Task: estimate the scalar-relativistic r2SCAN result for an isolated pair of neutral Kr and Pb atoms (lowest electronic state found, the interaction energy over the bare nuclei's repulsion) (remark: not checked against measurements).
Answer: Coulomb screening factor for atoms 0.35 Å apart 0.0830, Coulomb screening factor for atoms 0.4 Å apart 0.0656, Coulomb screening factor for atoms 0.45 Å apart 0.0520, Coulomb screening factor for atoms 0.5 Å apart 0.0412, Coulomb screening factor for atoms 0.6 Å apart 0.0269 and Coulomb screening factor for atoms 0.7 Å apart 0.0185

Task: estimate the scalar-relativistic r2SCAN result for an isolated pair of neutral F and Te atoms (lowest electronic state found, the interaction energy over the bare nuclei's repulsion) (remark: not checked against measurements).
Answer: Coulomb screening factor for atoms 1.1 Å apart 0.00706, Coulomb screening factor for atoms 1.2 Å apart 0.00424, Coulomb screening factor for atoms 1.3 Å apart 0.00232, Coulomb screening factor for atoms 1.4 Å apart 0.00102, Coulomb screening factor for atoms 1.5 Å apart 0.000169 and Coulomb screening factor for atoms 1.6 Å apart -0.000383

Task: estimate the scalar-relativistic r2SCAN result for a neutral V atom interacting with a neutral La atom in vacuum (lowest state found, V(r)/(Z_1Z_2e²/4πε_0r)) (remark: not checked against measurements).
Answer: Coulomb screening factor for atoms 0.3 Å apart 0.129, Coulomb screening factor for atoms 0.35 Å apart 0.101, Coulomb screening factor for atoms 0.4 Å apart 0.0817, Coulomb screening factor for atoms 0.45 Å apart 0.0662, Coulomb screening factor for atoms 0.5 Å apart 0.0528 and Coulomb screening factor for atoms 0.6 Å apart 0.0340

Task: estimate the scalar-relativistic r2SCAN result for a neutral P atom interacting with a neutral I atom in vacuum (lowest state found, V(r)/(Z_1Z_2e²/4πε_0r)) (remark: not checked against measurements).
Answer: Coulomb screening factor for atoms 0.6 Å apart 0.0458, Coulomb screening factor for atoms 0.7 Å apart 0.0324, Coulomb screening factor for atoms 0.8 Å apart 0.0230, Coulomb screening factor for atoms 0.9 Å apart 0.0168, Coulomb screening factor for atoms 1 Å apart 0.0126 and Coulomb screening factor for atoms 1.1 Å apart 0.00951

Q: What does scalar-relativistic r2SCAN give for a neutral Li atom interacting with a neutral O atom in vacuum (lowest state found, V(r)/(Z_1Z_2e²/4πε_0r)) (remark: not checked against measurements)?
A: The Coulomb screening factor for atoms 0.6 Å apart is 0.0698, the Coulomb screening factor for atoms 0.7 Å apart is 0.0534, the Coulomb screening factor for atoms 0.8 Å apart is 0.0380, the Coulomb screening factor for atoms 0.9 Å apart is 0.0233, the Coulomb screening factor for atoms 1 Å apart is 0.0113 and the Coulomb screening factor for atoms 1.1 Å apart is 0.00216.

Q: What does scalar-relativistic r2SCAN give for a neutral H atom interacting with a neutral Ga atom in vacuum (lowest state found, V(r)/(Z_1Z_2e²/4πε_0r)) (remark: not checked against measurements)?
A: The Coulomb screening factor for atoms 0.05 Å apart is 0.683, the Coulomb screening factor for atoms 0.07 Å apart is 0.601, the Coulomb screening factor for atoms 0.1 Å apart is 0.505, the Coulomb screening factor for atoms 0.125 Å apart is 0.443, the Coulomb screening factor for atoms 0.15 Å apart is 0.390 and the Coulomb screening factor for atoms 0.2 Å apart is 0.301.

Task: estimate the scalar-relativistic r2SCAN result for a neutral Cr atom interacting with a neutral Sr atom in vacuum (lowest state found, V(r)/(Z_1Z_2e²/4πε_0r)) (remark: not checked against measurements).
Answer: Coulomb screening factor for atoms 1.2 Å apart 0.00449, Coulomb screening factor for atoms 1.3 Å apart 0.00316, Coulomb screening factor for atoms 1.4 Å apart 0.00223, Coulomb screening factor for atoms 1.5 Å apart 0.00158, Coulomb screening factor for atoms 1.6 Å apart 0.00114 and Coulomb screening factor for atoms 1.8 Å apart 0.000624

Task: estimate the scalar-relativistic r2SCAN result for a neutral Mg atom interacting with a neutral S atom in vacuum (lowest state found, V(r)/(Z_1Z_2e²/4πε_0r)) (remark: not checked against measurements).
Answer: Coulomb screening factor for atoms 1.5 Å apart 0.00299, Coulomb screening factor for atoms 1.6 Å apart 0.00141, Coulomb screening factor for atoms 1.8 Å apart -0.000641 and Coulomb screening factor for atoms 2 Å apart -0.00160

Task: estimate the scalar-relativistic r2SCAN result for a neutral La atom interacting with a neutral Hg atom in vacuum (lowest state found, V(r)/(Z_1Z_2e²/4πε_0r)) (remark: not checked against measurements; r2SCAN's free La atom has a configuration that isn't the lowest in CCSD(T)).
Answer: Coulomb screening factor for atoms 1.2 Å apart 0.00269, Coulomb screening factor for atoms 1.3 Å apart 0.00192, Coulomb screening factor for atoms 1.4 Å apart 0.00138, Coulomb screening factor for atoms 1.5 Å apart 0.00101, Coulomb screening factor for atoms 1.6 Å apart 0.000738 and Coulomb screening factor for atoms 1.8 Å apart 0.000394

Task: estimate the scalar-relativistic r2SCAN result for a neutral Cl atom interacting with a neutral Zr atom in vacuum (lowest state found, V(r)/(Z_1Z_2e²/4πε_0r)) (remark: not checked against measurements).
Answer: Coulomb screening factor for atoms 0.6 Å apart 0.0446, Coulomb screening factor for atoms 0.7 Å apart 0.0325 and Coulomb screening factor for atoms 0.8 Å apart 0.0240

Task: estimate the scalar-relativistic r2SCAN result for an isolated pair of neutral He and Au atoms (lowest electronic state found, the interaction energy over the bare nuclei's repulsion) (remark: not checked against measurements).
Answer: Coulomb screening factor for atoms 1.4 Å apart 0.00191, Coulomb screening factor for atoms 1.5 Å apart 0.00137, Coulomb screening factor for atoms 1.6 Å apart 0.00101, Coulomb screening factor for atoms 1.8 Å apart 0.000596, Coulomb screening factor for atoms 2 Å apart 0.000375 and Coulomb screening factor for atoms 2.2 Å apart 0.000237

Task: estimate the scalar-relativistic r2SCAN result for a neutral H atom interacting with a neutral K atom in vacuum (lowest state found, V(r)/(Z_1Z_2e²/4πε_0r)) (remark: not checked against measurements).
Answer: Coulomb screening factor for atoms 0.6 Å apart 0.0936, Coulomb screening factor for atoms 0.7 Å apart 0.0679, Coulomb screening factor for atoms 0.8 Å apart 0.0511, Coulomb screening factor for atoms 0.9 Å apart 0.0399, Coulomb screening factor for atoms 1 Å apart 0.0307 and Coulomb screening factor for atoms 1.1 Å apart 0.0230